DFT results

Calculations on the reaction CCO* → C2* + O* on Rh(111) precovered with 7.9 O per nm² (1.01 nm² cell) with optB88-vdW//rev-vdW-DF2 (remark: not checked against measurements; the layer rearranges into a higher form than its reference, and a lower one may exist; the search may have missed a lower arrangement of the layer) yield an energy of reaction with all species adsorbed separately of 2.88 eV.

With HSE06, we obtain for a Na-on-Ga substitution in CuAu-ordered Ga₀.₅Al₀.₅As [P-4m2, tetragonal] (chemically ordered alloy) a most positive stable charge state of 0.00 e and a lowest stable charge state q of -2 e.

Calculations on Pd₃In [Pm-3m, cubic] (geometry optimized at the r²SCAN level) with HSE06 + Boltzmann transport with a constant mean free path (remark: the same calculation in r2SCAN missed its lab check; the mean Hall coefficient's sign depends on the scattering that is assumed) yield a 295 K ordinary Hall coeff. (low field, − for electrons, + for holes) of 0.113 ×10⁻¹⁰ m³/C.

Calculations on monolayer GeSe (SnS type) (in a form with the cell's two metals shifted opposite ways, on the polar form's lattice) with r2SCAN (remark: not checked against measurements; the gap closes away from the polar form, so it's sensitive to the k-mesh) yield an energy referenced to the polar state of 230.99 meV per 4-atom cell.

With rev-vdW-DF2//r2SCAN+rVV10, we obtain for the removal of one surface atom as IrF4(g) on initially bare Ir(111), after adsorbing 7.9 F per nm² (0.76 nm² cell) (remark: not checked against measurements; an upper bound) an energy required for removal at the least strongly held site found, any ligands being taken from the surface of 4.95 eV.

With transition-state theory on HSE06-D3(BJ)//r2SCAN+rVV10, we obtain for the reaction O-H* + Ru(chd)(CO)3 → O-Ru(CO)3(chd·H)* (Ru(chd)(CO)3 = tricarbonyl(1,3-cyclohexadiene)ruthenium) at a full inhibitor layer of bis(dimethylamino)dimethylsilane (bound by SiMe2(NMe2)2 + H* → SiC4H12N* + C2H7N; 2.1 per nm²), less one molecule per cell, on amorphous SiO₂ with 4.1 OH per 100 Å² of surface (supercell area 1.45 nm², p_gas = 10 Pa) (remark: not checked against measurements; an unconfirmed saddle; one patch of a glass that a learned potential made; the product can fall back, so it assumes a further step that takes 1 s; the reference layer relaxed to a lower form; the slab has a lower form; with estimated vibrations) a log10(net TOF / s⁻¹) at 150 °C, without competing reactions of -15.7, a log10(net TOF / s⁻¹) at 250 °C, without competing reactions of -15.6 and a log10(net TOF / s⁻¹) at 350 °C, without competing reactions of -15.6.

With r2SCAN+rVV10, we obtain for the reaction Hf(NMe2)4 → C8H23HfN4* + H* (by C-H scission; Hf(NMe2)4 = tetrakis(dimethylamido)hafnium) at a full inhibitor layer of pyridine (bound by pyridine → C5H4N* + ½ H2; 4.6 per nm²) on clean molybdenum (110) surface (surface cell area 1.54 nm²) (remark: not checked against measurements; a product has no bond to the surface, and might desorb) a ΔE_rxn (separated reactants → adsorbed products) of 0.15 eV.

Calculations on P on O's site in alpha-Al2O3 [R-3c] (charge +1, atom: O with 1 P at 1.84 Å and 3 Al at 1.92 to 2.09 Å, 1.8 Å from the defect) with r2SCAN yield a net Bader charge on O in the ground state of -1.57 e and a Δq_Bader(O) relative to the pristine bulk of 0.10 e.

Calculations on the gas-phase dissociative electron attachment e⁻ + RhMeCl2 → RhCl2⁻ + CH3 with B2GP-PLYP-D3(BJ)//ωB97X-D3(BJ) (remark: not checked against measurements; a ground state's spin is unsure) yield a minimum energy thermochemically required for the reaction at 0 K of -1.44 eV.

Calculations on a substrate-free GeO₂ film (tetragonal rutile, P42/mnm) with (110) orientation and 4 layers of cations (in-plane cell optimized, areas taken as A_0 (as cut), no surface passivation) with one-shot HSE06 on r2SCAN+rVV10 orbitals and geometries (remark: not checked against measurements; the k-mesh can miss a band edge) yield a mean electron affinity χ of the two faces, referenced to the bulk conduction band minimum of 5.80 eV.

With r2SCAN+rVV10//rev-vdW-DF2, we obtain for BO* → B* + O* on Si-terminated tetragonal WSi₂(112) (remark: the same calculation in rev-vdW-DF2 missed its lab check; the surface itself rearranges; a lower path, on which other bonds change too, may exist; the barrier may be too low, as DFT didn't follow the whole path) an energy barrier for the surface reaction from the adsorbed initial state of 1.77 eV.

With LDA, we obtain for scandium-doped Hf₀.₅Zr₀.₅O₂ in the polar Pca2_1 phase, Sc on 6.25% of cation sites with compensating V_O on 1.56% of O sites ((001) thin film, in-plane biaxial strain +2%, one Hf₁₅Zr₁₅Sc₂O₆₃ quasirandom supercell, homogeneous ferroelectric switching along the Pbcm path in which O²⁻ penetrates the cation planes) (remark: the same calculation in r2SCAN+rVV10 missed its lab check; real films switch at far lower fields) an intrinsic coercive field from the maximum slope of the switching path, forward of 16.3 MV/cm and an intrinsic E_c from the steepest slope of the path (backward) of 16.0 MV/cm.

With transition-state theory with Eckart tunneling on ωB97M-V//ωB97X-D3(BJ), we obtain for the gas-phase oxidative addition Pt(CH3)2(CO) + HCl → PtH(CH3)2Cl(CO) (remark: this method missed its lab check on rates; overstated, as the saddle lies below the reactants; may be far slower at low pressure) a decadic logarithm of the reaction rate constant in cm³ per molecule per second at 100 °C in the high-pressure limit of -13.6, a decadic logarithm of the reaction rate constant in cm³ per molecule per second at 200 °C in the high-pressure limit of -13.5, a decadic logarithm of the reaction rate constant in cm³ per molecule per second at 300 °C in the high-pressure limit of -13.4 and a decadic logarithm of the reaction rate constant in cm³ per molecule per second at 400 °C in the high-pressure limit of -13.3.

Calculations on a vacancy on the Zn sublattice in wurtzite ZnO (charge -1, spin 1/2, about Cs symmetry, nucleus: Zn with 4 O at 1.94 to 2.00 Å, 2.0 Å from the atom with the most spin, mean of 2 alike) with PBEsol on HSE06 geometries (remark: the isotropic part lacks core polarization) yield an isotropic hyperfine coupling constant of ⁶⁷Zn of -13.0 MHz and a Zn-67 anisotropic HFCC A_dip (A∥ = A_iso + 2A_dip) of -1.78 MHz.

With harmonic transition-state theory on RPBE//rev-vdW-DF2, we obtain for Al(Me-amd)(CH₃)* → Al(CH₃)* + Me-amd* on Al/Ir-terminated IrAl(110) (Me-amd: N,N'-dimethylacetamidinate) (remark: the saddle has no imaginary mode on a rigid slab) a log10(k_f/s⁻¹) at 200 °C of 6.5, a log10(k_f/s⁻¹) at 300 °C of 7.3, a log10(k_f/s⁻¹) at 400 °C of 7.9 and a log₁₀(k_−1/s⁻¹), reverse step, per site with θ = 1 for each reacting adsorbate, T = 300 °C of 7.8.

With DLPNO-CCSD(T)/CBS//B3LYP-D4 plus ωB97M-V/SMD solvation, we obtain for the H₃PO₄ + Si(OH)(SiH₃)₃ reaction leading to H₂O + Si(SiH₃)₃(OP(O)(OH)₂) in an aqueous medium (pure water as a continuum only, non-dissociated solutes at 1 mol/L) (remark: checked against only a few measurements) a reaction free energy at 25 °C of -1.4 kJ/mol.

Calculations on the reaction SiI* + H* → HI* + Si* on Si-terminated TiSi(210) (axes b < c < a) with harmonic transition-state theory on RPBE//rev-vdW-DF2 (remark: the saddle is only one stage's, and another may be higher; DFT didn't follow the whole path) yield a log10 of the forward rate coefficient in s⁻¹ per surface site at 200 °C, for unit coverages of the reactants of -3.7, a log10 of the forward rate coefficient in s⁻¹ per surface site at 300 °C, for unit coverages of the reactants of -0.7, a log10 of the forward rate coefficient in s⁻¹ per surface site at 400 °C, for unit coverages of the reactants of 1.4 and a log₁₀(k_−1/s⁻¹), reverse step, per site with θ = 1 for each reacting adsorbate, T = 300 °C of 5.3.

Calculations on surface-bound SiCl₂N(CH₃)₂ on IrSi (011) in the b < a < c axis setting, Si-terminated with rev-vdW-DF2 (remark: this method missed its lab check) yield a formation energy relative to CH₄(g), NH₃(g), SiH₄(g), HCl(g) and H₂(g) of -2.70 eV.

Calculations on SrTiO₃ (perovskite, 8 f.u. cell, 7 Ba in place of Sr) (single quasirandom configuration, fully relaxed at zero pressure) with r2SCAN+rVV10 (remark: not checked against measurements) yield an energy measured from the phase-separated perovskites 0.125 SrTiO₃ + 0.875 BaTiO₃ of 11.2 meV per formula unit.

Calculations on the reaction Hf(OtBu)4 → Hf(OtBu)3* + OtBu* (Hf(OtBu)4 = tetrakis(tert-butoxo)hafnium) at a full inhibitor layer of ethanol (bound by EtOH → C2H5O* + ½ H2; 6.7 per nm²) on clean tungsten (110) surface (surface cell area 1.48 nm²) with rev-vdW-DF2//r2SCAN+rVV10 (remark: not checked against measurements; from a constrained structure, not a true saddle) yield a saddle-point energy relative to the isolated reactants of 6.67 eV, an activation barrier from the adsorbed state of 7.37 eV and a change in transition-state energy on inhibition, inhibited minus uninhibited, most favourable site on each surface of 8.91 eV.

Calculations on a Hf atom (bonded to 7 O at 2.08 to 2.29 Å; 4.8 Å into the amorphous HfO2 from the interface) in a stack of a-HfO₂/a-InGa₃Zn₂O₈ stack with PBEsol ΔSCF on HSE06 geometries (remark: atoms' shifts narrowly missed their lab check; one small model of the interface; the frozen core made Hf's shifts 21% too large in test molecules) yield an E_B − ⟨E_B⟩ for Hf 4f (average taken inside the amorphous HfO₂) of -0.12 eV, an initial-state (IS) term of the Hf 4f core-level shift (CLS) with the mean line inside the amorphous HfO₂ taken as zero of -0.12 eV and a final-state part of the Hf 4f CLS (vs. a-HfO₂ interior mean) of 0.00 eV.

Calculations on interstitial F in RhAl [Pm-3m] (under 1 bar of F2, if no compound forms) with r2SCAN+rVV10 on rescaled r2SCAN geometries (remark: not checked against measurements) yield a log10 of the fluorine solubility (atoms per host atom) at 100 °C of -15.8, a log10 of the fluorine solubility (atoms per host atom) at 400 °C of -10.6 and a log10 of the fluorine solubility (atoms per host atom) at 800 °C of -8.1.

With ωB97M-V//r2SCAN+rVV10, we obtain for the reaction benzaldehyde → benzaldehyde* (bound by its C and its O) on amorphous HfO₂ with 6.7 OH per 100 Å² of surface (surface cell area 1.19 nm²) (remark: not checked against measurements; one patch of a glass that a learned potential made) a ΔE_rxn (separated reactants → adsorbed products) of -0.96 eV.

Calculations on Li₂AuGa [F-43m, cubic] with r2SCAN (VASP) (remark: not checked against measurements) yield a ρ₀λ product (constant mean free path approximation) of 8.98 ×10⁻¹⁶ Ω m².